{"compound": "baddeleyite (zirconia)", "system": "(Ge_{Zr} + Ti_{Zr}) complex, charge -2, atom: Ge with 3 O at 1.92 to 2.02 Å, part of the defect", "method": "DFT-r2SCAN", "Bader charge of Ge (ground state) [e]": 1.45}
{"compound": "hydroxylated (1̄11)-oriented monoclinic HfO₂ surface with 2.3 × 10¹⁴ terminal and 2.3 × 10¹⁴ bridging OH per cm²", "system": "band of the rock of CH3 bonded to Al (mixed with the rock of CH3 bonded to Al and Hf; 2 modes per cell) at the reacting site after the step O-H* + AlMe3 → O-AlMe2* + CH4, 1.3 nm² per periodic cell", "method": "DFT-PBEsol", "remark": "such values missed their lab check in r2SCAN+rVV10; the product may have lower forms", "harmonic wavenumber (intensity-weighted mean) [cm-1]": 664}
{"compound": "interstitial O near the interface of SiO2 on the polar faces of 4H-SiC", "system": "7.2 Å into the 4H-SiC from interface 1, the Si face, (0001), of 4H-SiC against SiO2, bonded to 1 C + 2 Si at charge +2, bonded to 4 Si at charge -2", "method": "DFT-HSE06", "remark": "one site in one model", "net spin moment (charge state 0) [μB]": 0.00, "length of the O atom's shortest bond, to C (charge state 0) [Å]": 1.385, "intrinsic atomic orbital (IAO) charge of the O atom (charge state 0) [e]": -0.68}
{"compound": "amorphous InGaZnO₄ surface carrying 6.9 × 10¹⁴ OH/cm²", "system": "band of the bend of OH bonded to In and Zr (the 3rd highest in wavenumber of 3 such; one mode per cell) at the reacting site after the step O-ZrCl3* + H2O → O-ZrCl2(OH)* + HCl (earlier: ZrCl4 binds at O-H and loses Cl as HCl), 1.2 nm² per periodic cell", "method": "rev-vdW-DF2", "remark": "such values missed their lab check in r2SCAN+rVV10; one small patch, and a learned potential made the glass; other bonds also changed, which the equation doesn't show; the product may have lower forms", "harmonic wavenumber [cm-1]": 762}
{"compound": "bare β-Ga2O3(010)", "system": "ordered monolayer of the carboxylic acid C13H26O2 (R-COOH → RCOO* + H*, R = dodecyl, H* on a surface anion), 2.91 molecules per nm², 2 per cell", "method": "rev-vdW-DF2", "remark": "this kind of calculation missed its lab check; such tilts were far too large", "mean tilt of the tails from the surface normal [degrees]": 59}
{"compound": "amorphous SiO₂ with a surface fluorine density of 4.1 nm⁻²", "system": "C atom (bonded to 2 H and 2 C) of intact adsorbed (3-aminopropyl)triethoxysilane, adsorption density 0.69 nm⁻²", "method": "HSE06 ΔSCF on r²SCAN+rVV10 geometries", "remark": "not checked against measurements; one small patch, and a learned potential made the glass; the surface is metastable, as it has a lower form", "core-level C 1s binding-energy shift (relative to C bonded to 2 H and 2 C in gaseous APTES) [eV]": 0.54}
{"compound": "hydrogen-terminated silicon (110) surface (one H per topmost atom) after replacing 4.8 hydrogen atoms per square nanometer with fluorine", "system": "recoil ejection of SiF from the surface, T = 0 K, supercell area 1.25 nm², outward normal recoil of the whole SiF species, with its Si atom 1.29 Å deeper than the topmost atom and 3 Si–Si bonds to the surface", "method": "HSE06 on r²SCAN geometries", "remark": "the same calculation in r2SCAN missed its lab check on differences between elements' cohesive energies", "frozen-atom removal energy (to take neutral SiF far away with every atom frozen) [eV]": 6.61}
{"compound": "thermal ALD of NiSi on Ni/Si-terminated NiSi(010) (axes b < a < c) from Ni(Me-amd)2, then SiH4, then H2", "system": "doses: 10 Pa for 2 s then 100 Pa for 10 s then 100 Pa for 10 s, with 5 s purges, Me-amd: N,N'-dimethylacetamidinate", "method": "a mean-field microkinetic model on r²SCAN+rVV10//rev-vdW-DF2 (worse than guessing on published processes)", "remark": "this model missed its lab check; growth from the precursor alone may be false; the precursor already loosens a ligand as it lands; the model has no sink for the precursor's carbon, so any that stays limits growth; saturation is unsure, as dense layers rebuild the surface; self-limited growth, off the film's composition, with solid Si3N4 favoured", "net Ni growth per cycle (100 °C) [atoms/nm²]": 0.42, "net Si growth per cycle (100 °C) [atoms/nm²]": 0.84}
{"compound": "reaction MoH2(EtCp)2* → MoH(EtCp)2* + H* on Mo(110) precovered with 1.7 (EtCp) per nm²", "system": "slab cell with a surface area of 1.75 nm²", "method": "harmonic transition-state theory on r²SCAN+rVV10//rev-vdW-DF2", "remark": "the same calculation in rev-vdW-DF2 missed its lab check on clean surfaces' barriers; an adsorbate's ring lies on the surface, and has nearly left its metal; may be too fast, as any rise to the separated fragments isn't counted", "log10 of the forward rate constant in s⁻¹ (200 °C)": 11.2, "log10 of the forward rate constant in s⁻¹ (300 °C)": 11.5, "log10 of the forward rate constant in s⁻¹ (400 °C)": 11.8}
{"compound": "(101̄0) face of GaN with one F adsorbed on each topmost Ga site and one H on each topmost N site", "system": "etch step *GaF + *NH + HF(g) + H2O(g) → *GaF-F + *NH-H + H2O(g) (HF splitting its H-F bond over GaF and NH, with H2O as the proton's relay), A_cell = 0.99 nm²", "method": "r²SCAN+rVV10", "zero-point correction to the co-adsorption energy of both molecules before reaction [eV]": 0.18, "zero-point correction to the reaction energy (from the separated reactants to the separated products) [eV]": 0.12}
{"compound": "otherwise H-covered Si(001)-2×1 with rebonded SB steps", "system": "reaction Br* + H* → HBr(g) (recombinative desorption) at two neighbouring rebonded atoms at a step's foot (Si-Br and Ge-H), 4.73 nm² cell", "method": "RPBE//r²SCAN+rVV10", "remark": "not checked against measurements", "reaction energy (to the separated products) [eV]": 2.44}
{"compound": "otherwise clean Ge(001)-2x1, the first atom's dimer partner being one P atom", "system": "reaction Cl* + H* → HCl(g) (recombinative desorption) at neighbouring atoms of two dimers in one row (Ge-Cl and Ge-H), in-plane supercell area 2.56 nm²", "method": "transition-state theory on r²SCAN+rVV10", "remark": "this method missed its lab check on barriers; the products lie above the transition state", "log10 of the rate constant of crossing the barrier in s⁻¹ (300 °C)": -3.5, "log10 of the rate constant of crossing the barrier in s⁻¹ (400 °C)": -0.9, "log10 of the rate constant of crossing the barrier in s⁻¹ (500 °C)": 1.0}